compound; symmetry; system; method; remark; result
GaN; -; gallium–nitrogen divacancy, net magnetization 1 μB (q = -1), 0 μB (q = -2); r²SCAN + one-dimensional multiphonon theory with HSE06 coupling; such values missed their lab check badly, and real capture can be far faster; direct multiphonon capture cross-section at 300 K (electron capture at charge -1) 3.2e-19 cm²
monoclinic HfO₂; No. 14; interstitial hydrogen complexed with interstitial nitrogen, total magnetic moment 1 μB for q = +1 and 0 μB for q = 0, metastable configuration at q = 0; r²SCAN + one-dimensional multiphonon theory with HSE06 coupling; "one charge is never the lowest (negative U); the host also self-traps holes; from an extrapolated curve; near or past the s-wave limit, so it only shows fast capture; depends on where the coupling is taken; such values missed their lab check badly, and real capture can be far faster"; direct multiphonon capture cross-section at 300 K (hole capture at charge 0) 2.4e-14 cm²
4H-SiC; No. 186; tungsten at the silicon position, quasi-cubic Si site, spin moment 1 μB in charge state +1 and 2 μB in charge state 0; HISS + one-dimensional multiphonon theory with HSE06 coupling; "other routes probably dominate; such values missed their lab check badly, and real capture can be far faster"; direct multiphonon capture cross-section at 300 K (electron capture at charge +1) 4e-22 cm²
Si; -; substitutional palladium atom, net magnetization 0 μB (q = 0), 1 μB (q = -1); DD-r²SCAN + one-dimensional multiphonon theory with HSE06 coupling; "the spin is unsure; the carrier changes its orbital on the way; from an extrapolated curve; such values missed their lab check badly, and real capture can be far faster"; direct multiphonon capture cross-section at 300 K (electron capture at charge 0) 3.6e-17 cm²
beta-Si3N4; P63/m; P on Si's site next to interstitial H, net spin 1 μB at charge -1 and 0 μB at charge -2; r²SCAN + one-dimensional multiphonon theory with HSE06 coupling; "it has rearranged away from the named sites; one charge is never the lowest (negative U); such values missed their lab check badly, and real capture can be far faster"; direct multiphonon capture cross-section at 300 K (electron capture at charge -1) 3.7e-18 cm²
α-quartz SiO₂; No. 154; tin at the silicon position complexed with a vacant oxygen site, net magnetization 1 μB (q = -1), 0 μB (q = -2); DD-r²SCAN + one-dimensional multiphonon theory with HSE06 coupling; "the same atoms are lower as another defect; the repulsion is overstated; such values missed their lab check badly, and real capture can be far faster"; direct multiphonon capture cross-section at 300 K (electron capture at charge -1) 1.2e-19 cm²
InGaZnO₄; No. 10; sulfur at the oxygen position, ordered cation arrangement, at the O site with 1 Ga and 3 In nearest neighbours, mean distance 2.15 Å, net magnetization 0 μB in charge state +6 and 1 μB in charge state +5, metastable structure in charge state +6; HSE06 + one-dimensional multiphonon theory; "it has rearranged away from the named sites; the same atoms are lower as another defect; one charge is never the lowest (negative U); an unsure charge correction; the carrier changes its orbital on the way; from an extrapolated curve; near or past the s-wave limit, so it only shows fast capture; such values missed their lab check badly, and real capture can be far faster"; "direct multiphonon capture cross-section at 300 K (electron capture at charge +6) 1.1e-12 cm²; direct multiphonon capture cross-section at 150 K (electron capture at charge +6) 2.6e-12 cm²; direct multiphonon capture cross-section at 450 K (electron capture at charge +6) 6.4e-13 cm²; direct multiphonon capture coefficient at 300 K (electron capture at charge +6) 2.6e-05 cm³/s; activation energy of the capture cross-section near 300 K (electron capture at charge +6) -0.03 eV"